Simulation summary

Ag2Te3 (space group R-3m); G0W0 from r2SCAN; G0W0 electron inelastic scattering length at 5 eV 2.1 nm; G0W0 hole lifetime at 2 eV 4.4 fs; inelastic scattering length of holes at 2 eV in the G0W0 approximation 3.4 nm
As2Se3 (space group C2/m); r2SCAN+rVV10; K_0 28 GPa; vs lab value: As2Se3 (amorphous): bulk modulus 14.038 GPa (298 K, isothermal, ultrasonic interferometry)
Zn6Ge5SiAs12 (space group I-4); HSE; calculated band-gap energy 1.2 eV
Sr3LaTi4N8 (space group P21/m); r2SCAN+DMFT at 600 K with no U on the anions; DMFT optical spectral weight below 0.5 eV relative to band theory 103 %; visible light transmittance of a 10 nm metal film (DMFT) 74 %; α_sol (flat surface, DMFT) 75 %; optical absorption coefficient α at λ = 5000 nm (DMFT) 20.4 per μm; R(5000 nm) from DMFT 85 %; paramagnetic gap from the DMFT optics calculation 0.0 eV
CuBe4N3 (space group R-3m), gap: HSE06, wavelength: 589, thickness: 500; r2SCAN+rVV10; calculated E_P at the smallest direct gap 3.47 eV
Be4TeSe3 (space group I-42m), bands: hse06, direction: fastest, kelvin: 300, field: 100, length: 50; ensemble Monte Carlo (on r2SCAN's valleys corrected by HSE06); electron peak velocity v_peak 1.66 10⁷ cm/s; field required for 90% of maximum electron velocity 98 kV/cm; drop in electron drift velocity from its peak to its value at twice the peak field 12 %; electron drift velocity under an applied field of 100 kV/cm 1.50 10⁷ cm/s; electron ⟨E⟩ at 100 kV/cm 0.104 eV; mean electron velocity over the first 50 nm of travel (E = 100 kV/cm) 1.44 10⁷ cm/s
La3Co2Ga3O12 (space group Ia-3d); r²SCAN; K_0 167 GPa
BaPbLa2Ga2O8 (space group P-1); Boltzmann equation in the hybrid HSE06; mean phonon Γ/ω (HSE06, 300 K) 9.4 %